First-principles data

Q: What does HSEsol+SOC give for Zn₄Cd₃Te₇ [R3m, #160]?
A: The theoretical minimum direct band gap is 1.373 eV.

Task: estimate the BEEF-vdW result for ZnRu₃V₂ [P4/mmm, #123].
Answer: volume per atom 14 A^3/atom

Task: estimate the HSE06 hybrid DFT result for Sn₂AlFe₄V [R3̄m, #166] (remark: doubtful: it includes the strain energy of another functional's geometry).
Answer: formation energy 0.4 eV/atom

Q: What does DFT-LDA give for InCuMg₂S₄ [I4̄2m, #121]?
A: The c33 is 88.78 GPa, the c44 is 31.79 GPa, the VRH Poisson's ratio is 0.358, the longitudinal wave speed cL in a polycrystal is 5.364 km s⁻¹, the speed of sound (shear waves, polycrystal) is 2.525 km s⁻¹ and the Debye characteristic temperature from elastic data is 306.9 K.

Task: estimate the HSE06 hybrid DFT result for Sr2ZnAl3 [Cm].
Answer: density of states N(E) averaged over approximately EF ± 0.2 eV 0.325 states/eV per atom

Q: What does r2SCAN+rVV10 give for Ni₂Co₂RhNb [Imm2, #44]?
A: The density of states N(E) averaged over approximately EF ± 0.4 eV is 0.936 states/eV per atom, the degree of spin polarisation around EF is -50.44 %, the maximum spin magnetic moment on a single atom is 1.754 Bohr magnetons and the excess enthalpy over a mechanical mixture of F4̄3m NbRhNi₄ and F4̄3m NbRhCo₄ is 24.93 meV/atom.

Task: estimate the PET-OMat-S (machine-learned potential) result for HfCuNi3Zn [R3m].
Answer: lowest optical-branch frequency at the BZ center (negative for an imaginary mode) 89.36 cm^-1

Task: estimate the DFT-LDA result for MgGe₂S₂Se [Immm, #71].
Answer: volume per atom 19 A^3/atom

Task: estimate the DFT (PBEsol) result for HgPdZr₄ [P4/mmm, #123].
Answer: lowest optical-branch frequency at the BZ center (negative for an imaginary mode) 69.62 cm^-1

Task: estimate the MACE-MPA-0 (machine-learned potential) result for In₂NaI₃ [Immm, #71] (-3% equibiaxial strain in (010)).
Answer: volume per atom 39 A^3/atom

Q: What does DFT (PBEsol) give for In₆P₄SbAs [Cm, #8]?
A: The bulk modulus B0 is 59 GPa.

Task: estimate the DFT (PBEsol) result for VNbC [P4/nmm, #129].
Answer: c33 438.4 GPa, c44 134.9 GPa, Drude ħω_p (rms average over x, y and z) 5.076 eV, bare in-plane plasma frequency ωp,ab 5.484 eV, c-axis unscreened plasma energy 4.139 eV and orientationally averaged ρλ figure of merit 10.87 10⁻¹⁶ Ω m²